YGaN2 (P-4m2) (on the lattice of InGaN2) was studied in DFT (PBEsol), where its average nearest-neighbour interatomic distance equals 2.005 Å and its avg. NN distance at the Y site (4 neighbors) equals 2.163 Å.

Within DFT (r2SCAN), tetragonal Sc2PC2 (#139) (using the Sc2BC2 cell parameters) is found to have an average nearest-neighbour interatomic distance of 1.836 Å and an avg. NN distance at the P site (2 neighbors) of 1.682 Å.